{"compound": "YPdAuIn(110) surface", "space_group": "F-43m, cubic", "system": "slab thickness = 7.2 Å", "method": "PBEsol", "γ_surf [J/m2]": 1.09}